First-principles data

| Compound | Symmetry | Case | Theory | Remark | Uniaxial tensile stress (negative in compression) [GPa] |
|---|---|---|---|---|---|
| Ba2LaTaO6 | R-3 | +1.6% uniaxial strain along [1-100] | PBEsol | doubtful: the cells may differ in a second way, such as a distortion that only some of them made, so their differences needn't come from the stated change | 1.699 |